According to r²SCAN-D4//ωB97X-D3(BJ), the gas-phase ion-pair formation e⁻ + SnH3(OSiMe3) → SnH3⁻ + OSiMe3⁺ (rearranged) + e⁻ (remark: not checked against measurements) has a thermochemical threshold E$_{th}$(0 K) of 8.12 eV.
At the r²SCAN-D4//ωB97X-D3(BJ) level, the gas-phase dissociative electron attachment e⁻ + CH2(SiH3)2 → CH2SiH3 + SiH3⁻ (parent molecule: 1,3-disilapropane) (remark: not checked against measurements) shows a thermochemical threshold E$_{th}$(0 K) of 2.14 eV.
At the r²SCAN-D4//ωB97X-D3(BJ) level, the process SiFBr$_{2}$I(g) + e⁻ → SiBr$_{2}$I(g) + F⁺(g) + 2e⁻ (remark: not checked against measurements) shows a thermochemical threshold E$_{th}$(0 K) of 23.66 eV.
At the r²SCAN-D4//ωB97X-D3(BJ) level, the gas-phase dissociative ionization e⁻ + TaF5(SMe2) → TaF4(SMe2)⁺ + F + 2 e⁻ (remark: not checked against measurements) shows a thermochemical threshold E$_{th}$(0 K) of 12.55 eV.
According to r²SCAN-D4//ωB97X-D3(BJ), the gas-phase ion-pair formation e⁻ + SnMe3(CH2tBu) → SnMe2(CH2tBu)⁺ + CH3⁻ + e⁻ (remark: not checked against measurements) has a thermochemical threshold E$_{th}$(0 K) of 8.90 eV.
According to ωB97M-V//ωB97X-D3(BJ), the gas-phase dissociative electron attachment e⁻ + WO2(NEtMe)2 → WO2(NEtMe)⁻ + NEtMe (remark: not checked against measurements) has a thermochemical threshold E$_{th}$(0 K) of 1.98 eV.
According to PBE0-D3(BJ)//ωB97X-D3(BJ), the dipolar dissociation (DD) channel e⁻ + C$_{2}$Cl$_{4}$ → Cl⁻ + [CCl$_{2}$CCl]⁺ + e⁻ (gas phase) (parent molecule: tetrachloroethylene) (remark: not checked against measurements) has a thermochemical threshold E$_{th}$(0 K) of 9.03 eV.
According to B2GP-PLYP-D3(BJ)//ωB97X-D3(BJ), the reaction InH$_{2}$I(g) + e⁻ → InH$_{2}$⁺(g) + I(g) + 2e⁻ (remark: not checked against measurements) has a thermochemical threshold E$_{th}$(0 K) of 9.75 eV.
At the PBE0-D3(BJ)//ωB97X-D3(BJ) level, the gas-phase dissociative ionization e⁻ + tBu → CMe2⁺ + CH3 + 2 e⁻ (parent molecule: tert-butyl radical) (remark: not checked against measurements) shows a thermochemical threshold E$_{th}$(0 K) of 11.50 eV.
According to PBE0-D3(BJ)//ωB97X-D3(BJ), the gas-phase ion-pair formation e⁻ + SnMe(NMe2)3 → SnMe(NMe2)2⁺ + NMe2⁻ + e⁻ (remark: not checked against measurements) has a thermochemical threshold E$_{th}$(0 K) of 8.02 eV.
At the PBE0-D3(BJ)//ωB97X-D3(BJ) level, gas-phase negative ion formation via e⁻ + SiH(NH$_{2}$)$_{3}$ → Si(NH$_{2}$)$_{3}$ + H⁻ (remark: not checked against measurements) shows a thermochemical threshold E$_{th}$(0 K) of 3.24 eV.
According to r²SCAN-D4//ωB97X-D3(BJ), the gas-phase dissociative electron attachment e⁻ + SeMe → Se + CH3⁻ (remark: not checked against measurements) has a thermochemical threshold E$_{th}$(0 K) of 2.75 eV.
According to ωB97M-V//ωB97X-D3(BJ), the gas-phase ion-pair formation e⁻ + Ni(CO)3(NCMe) → Ni(CO)3⁻ + MeCN⁺ + e⁻ (NCMe: acetonitrile) (remark: not checked against measurements; the double hybrid and the other functionals disagree) has a thermochemical threshold E$_{th}$(0 K) of 11.49 eV.
According to CCSD(T)//ωB97X-D3(BJ), the GeHF$_{2}$⁻ + H dissociation channel of electron attachment to an isolated GeH$_{2}$F$_{2}$ molecule (remark: not checked against measurements) has a thermochemical threshold E$_{th}$(0 K) of 0.99 eV.
According to B2GP-PLYP-D3(BJ)//ωB97X-D3(BJ), the SnCl⁻ + Cl dissociation channel of electron attachment to an isolated SnCl$_{2}$ molecule (remark: not checked against measurements) has a thermochemical threshold E$_{th}$(0 K) of 2.60 eV.
According to B2GP-PLYP-D3(BJ)//ωB97X-D3(BJ), the gas-phase dissociative electron attachment e⁻ + Fe(chd)(CO)2 → Fe(chd)(CO)⁻ + CO (chd: 1,3-cyclohexadiene) (remark: not checked against measurements; the double hybrid and the other functionals disagree; a ground state's spin is unsure; spin-contaminated) has a thermochemical threshold E$_{th}$(0 K) of 1.64 eV.